First-principles data

Crystal, Space group, Case, Method, Result, experiment
Ti₃Pt₃GeSi₂, "P6̄2m, no. 189", -1% biaxial strain parallel to (0001), DFT (PBEsol), volume per atom 14.8 Å³ per atom, -
Mg₂HfSiO₆, "R3, no. 146", -, DFT (PBE), volume per atom 10.3 Å³ per atom, -
GeTiO₄, "P2₁/c, no. 14", -, MACE-MPA-0 (machine-learned potential), formation energy per atom -2.46 eV/atom, -
Sn₂GeSi₅, "Cm, no. 8", -, MACE-MPA-0 (machine-learned potential), incompressibility 68 GPa, -
K₂SnF₆, "Fm3̄m, no. 225", -, PET-OMat-S (machine-learned potential), volume per atom 18.2 Å³ per atom, -
B2 RuSi, -, -, DFT (PBE), cell length a 2.935 Å; ρ_calc 8.479 g/cm³; mean nearest-neighbour distance 2.542 Å; d_min(Si–first shell) 2.542 Å; longest Si–neighbour distance in the first coordination sphere 2.542 Å, "a = 2.9 Å (α, CsCl type), density = 8.5 g/cm³ (β, B2)"
SnH2, Fm-3m, -, DFT (PBE), DOS within ~0.2 eV of EF 0.220 states/eV per atom; ⟨vF⟩ 9.527 10⁵ m/s, -
W₃Mo₂, "C2/m, no. 12", "+2% (010) biaxial strain, out-of-plane dimension fixed", DFT (PBE), mean nearest-neighbour distance 2.768 Å; d_min(Mo–first shell) 2.768 Å; longest Mo–neighbour distance in the first coordination sphere 2.810 Å, -
Y3NiAlS7, P63, no spin, DFT (PBE), calculated bandgap energy 0.00 eV, -
cubic perovskite MgSnO₃, -, external pressure of 10 GPa, HSE06@PBE, calculated smallest direct gap 4.091 eV, -
WP, P-6m2, "+3% biaxial strain in the (0001) plane, other dimensions held", DFT (PBE), DOS within ~0.2 eV of EF 0.448 states/eV per atom; ⟨vF⟩ 6.012 10⁵ m/s; E_strained − E_unstrained 38.44 meV atom⁻¹; average in-plane stress (tensile positive) 13.04 GPa, -
ScGaB₂N₄, "Amm2, no. 38", -, MACE-MPA-0 (machine-learned potential), formation energy per atom -0.67 eV/atom, -